Within PBEsol, FePd₆Sb (space group No. 123) (+3% equibiaxial strain in (001)) is found to have a length of lattice vector a of 4.042 Å, a lattice parameter c of 7.485 Å, a mass density of 11.09 g cm⁻³, an average nearest-neighbor distance ⟨dNN⟩ of 2.726 Å, a d_min(Fe–first shell) of 2.698 Å and a maximum first-shell Fe–neighbour separation r_max of 2.858 Å. InGaSb2 (space group P4/mmm) was studied in LDA (VWN), where its electronic density of states near the Fermi level (within about 0.2 eV) equals 0.585 states/eV per atom and its Fermi velocity averaged over the Fermi surface equals 8.753 10⁵ m/s. WCu₃ (space group No. 59) (lattice fixed to that of TiCu₃) was studied in r2SCAN, where its reflectance (589 nm) equals 53.24 %, its real refractive index (589 nm) equals 3.601, its imaginary refractive index (589 nm) equals 3.104, its real refractive index (193 nm) equals 1.304 and its imaginary refractive index (193 nm) equals 1.937. Within PBEsol, RuCo2PdNi4 (space group P-4m2) is found to have a mass density of 10.29 g cm⁻³, an average nearest-neighbor distance ⟨dNN⟩ of 2.494 Å, a length of lattice vector a of 3.570 Å, a lattice parameter c of 7.094 Å and an average distance from the Ru site to its 12 nearest neighbors of 2.498 Å. Pt₄In₃Tl (space group No. 69) was studied in PBEsol (remark: without LO-TO splitting), where its highest-frequency Γ mode without LO–TO splitting equals 173 cm-1. Hf2Se (space group P63/mmc) was studied in r2SCAN, where its electronic density of states near the Fermi level (within about 0.2 eV) equals 0.363 states/eV per atom, its Hill-averaged shear modulus GH equals 74.19 GPa, its Hill-averaged Young's modulus equals 185.6 GPa, its elastic stiffness coefficient c11 equals 187.5 GPa, its elastic stiffness coefficient c12 equals 78.79 GPa and its elastic stiffness coefficient c13 equals 82.19 GPa. NaSbTe₂ (space group No. 15) was studied in LDA (remark: without LO-TO splitting), where its highest-frequency Γ mode without LO–TO splitting equals 191 cm-1. Li2PbSn (space group F-43m) was studied in LDA, where its frequency of the lowest Γ-point optical mode (negative values denote imaginary frequencies) equals 93.56 cm-1. Within r²SCAN+D3(BJ), C₁₄H₁₂N₂Se₄ (space group No. 2) is found to have a mass density of 2.502 g cm⁻³, an average nearest-neighbor distance ⟨dNN⟩ of 1.214 Å, a length of lattice vector a of 3.148 Å, a unit-cell parameter b of 9.327 Å, a lattice parameter c of 12.67 Å and a Se-site bond distance averaged over the first neighbor shell of 1.876 Å. Within SOGGA11-X, Sb₂O₃ (space group No. 186) (P = 12 GPa) is found to have a calculated electronic band gap of 2.96 eV. Experiment gives Sb2O3 (senarmontite, Fd-3m) at ambient pressure a band gap of 4.2 eV. Within PET-OMat-S (machine-learned potential), NbIrCuAl₅ (space group No. 156) is found to have an elastic stiffness coefficient c44 of 62.08 GPa, a Poisson's ratio from the Hill-averaged bulk and shear moduli of 0.326, a longitudinal sound speed in the polycrystalline material of 5.472 km s⁻¹, a transverse sound velocity vt of the polycrystalline aggregate of 2.778 km s⁻¹ and a Debye temperature derived from elastic moduli of 369.3 K. Within LDA, Fe4GaAl5 (space group P4/mmm) (no spin) is found to have a calculated electronic band gap of 0.00 eV.